Computed values

When SrCdBiH [No. 166] (element: Sr) is calculated with PBEsol, harmonic, the DFT-PBEsol per-axis ⟨u²⟩^(1/2) of Sr at T = 298 K is 0.153 Å.